crystal; symmetry; functional; remark; ΔEf [eV per atom]; experiment
Bi2FeO6Sn; Cm; r2SCAN+rVV10; "not the ground state; doubtful: it includes the strain energy of another functional's geometry"; -1.42; -
MgLa2BiO6; R-3; DFT-PBE; doubtful: it includes the strain energy of another functional's geometry; -2.46; -
C3Ge3Si2; P3m1; DFT-PBEsol; doubtful: it includes the strain energy of another functional's geometry; 0.43; -
AlLa2S6Ti; P4/mmm; MACE-MPA-0 (machine-learned potential); -; -1.51; -
Ba2MoO6Pb; P4/mmm; DFT (r2SCAN); doubtful: it includes the strain energy of another functional's geometry; -2.25; -
CdO4Zn3; Amm2; DFT-PBE; -; -1.28; -
BiCo2NaO4; P4/nmm; PBE+U; -; -1.42; -
C49 HfSi2; Cmcm; SCAN; doubtful: it includes the strain energy of another functional's geometry; -0.53; -
Ag3Cu3Sn2; Pm; PBE+D3(BJ); doubtful: it includes the strain energy of another functional's geometry; 0.02; -
TaNbS5; P1; DFT-PBE; doubtful: it includes the strain energy of another functional's geometry; -0.74; -
GaSeTeTl; Amm2; DFT-PBE; doubtful: it includes the strain energy of another functional's geometry; -0.44; -
HgMg5S6; P3m1; PET-OMat-S (machine-learned potential); -; -1.20; -
HfS4Zr; C2/m; rev-vdW-DF2; -; -1.72; -
CoRu3GeSi3; Pm; DFT-PBEsol; -; -0.51; -
CuNb2Ru; P4mm; PET-OMat-S (machine-learned potential); -; -0.02; -
Sc3LaC; Pm-3m; DFT (LDA); -; -0.10; -
WMoSe2Te2; P-6m2; DFT (LDA); -; -0.42; -
Hf3O8Si; Immm; revPBE; -; -3.03; -
AlAs3AuIn; Cm; DFT (r2SCAN); -; -0.16; -
Hg2Ti3Zr3; R32; vdW-DF-C09; -; -0.38; -
HfTiW2N4O4; Cm; DFT (r2SCAN); doubtful: it includes the strain energy of another functional's geometry; -1.80; -
Au4FN; I-4m2; PET-MAD-S 1.6 (machine-learned potential); -; 0.38; -
Pb4SSe2Te; Pmmm; DFT (LDA); doubtful: it includes the strain energy of another functional's geometry; -0.48; -
C8GeSi7; P3m1; MACE-MPA-0 (machine-learned potential); -; -0.18; -
S2Zr; Fm-3m; DFT (r2SCAN); doubtful: it includes the strain energy of another functional's geometry; -1.51; S2Zr (trigonal, P-3m1): formation enthalpy -569 kJ/mol
Cl2InP2V; Amm2; vdW-DF2; doubtful: it includes the strain energy of another functional's geometry; -0.49; -
Ge2SbTe5Y; P3m1; DFT (LDA); -; -0.46; -
As3AuMg4; P-6m2; DFT-PBEsol; -; -0.27; -
C2NbSi; P63mc; DFT-PBE; doubtful: it includes the strain energy of another functional's geometry; 0.10; -
NiSi2Ta; Pmn21; AM05; -; -0.45; -
Ba3HfO9Ti2; Cmm2; DFT-PBE; doubtful: it includes the strain energy of another functional's geometry; -3.20; -
In2PPt8; P4/mmm; PET-OMAD-S (machine-learned potential); -; -0.43; -